{"compound": "Cs2NaNbSe4", "space_group": "Fddd", "method": "r2SCAN+rVV10 with independent particles and HSE06's gap, at 589 nm", "birefringence at 589 nm, if that lies below the direct gap": 0.017, "refractive index at 589 nm, if that lies below the direct gap": 2.25}
{"compound": "Th2Se5", "space_group": "Pbcn, no. 60", "system": "temperature: 600, carriers: holes, doping: 19", "method": "strained cells' stresses (r2SCAN+rVV10)", "longitudinal modulus, as AMSET was given it [GPa]": 150}